At the r²SCAN+rVV10 level, a free-standing (011) slab of polar orthorhombic (Pca21) ZrO₂ with 6 cation layers (polar axis: c, adsorbates: none) (remark: not checked against measurements; includes the effect of the field from its faces' net charge; it may have no barrier to the lower form; only metastable) shows a surface excess stress per side of the slab, parallel to the 5.27 Å cell axis (negative if compressive) of -1.39 N/m, a half the slab's total excess 2D stress perpendicular to the 5.27 Å lattice vector (tensile positive) of 3.54 N/m and a per-face excess shear stress magnitude along the 5.27 Å cell vector of 1.52 N/m.
According to optB88-vdW//rev-vdW-DF2, an atomic P overlayer on Al/Cu-terminated η2-CuAl(001) (b < c < a setting) (1.23 nm² surface supercell) (remark: not checked against measurements; the surface itself rearranges; may be far too high, as forms that rebuild the surface were set aside) has an adlayer formation energy per adsorbate at 10.6/nm², with gaseous PH₃ and H₂ as reference states of -0.58 eV and an adlayer formation energy per adsorbate at 13.0/nm², with gaseous PH₃ and H₂ as reference states of -0.45 eV.
At the r²SCAN+rVV10//rev-vdW-DF2 level, Zr(MeCp)2 adsorbed on Al-terminated D023-ZrAl3(110) (remark: the same calculation in rev-vdW-DF2 missed its lab check) shows a formation energy E_f with respect to solid zirconium and gaseous CH₄ and H₂ of 10.95 eV.
According to r²SCAN+rVV10, the reaction Al-O-H* + TiCl4 → Al-O-TiCl3* + HCl (next cycle's ligand exchange; following O-H* + AlMe3 → O-AlMe2* + CH4 and then O-AlMe2* + H2O → O-AlMe(OH)* + CH4 and then O-AlMe(OH)* + H2O → O-Al(OH)2* + CH4; the grafted Al is bonded to one O and one OH of the surface) on α-cristobalite SiO₂(101) surface with 4.9 single silanol groups/nm² (1.63 nm² surface cell) (remark: this method missed its lab check on barriers; the starting surface has a lower form) has an E(TS) − E(adsorbed reactants) of 0.75 eV, a transition-state energy relative to the separated reactants of -0.43 eV, a reverse activation energy relative to the adsorbed products of 0.35 eV and an overall barrier height including desorption, max(E_j − E_i) over all states i and later states j of 0.75 eV.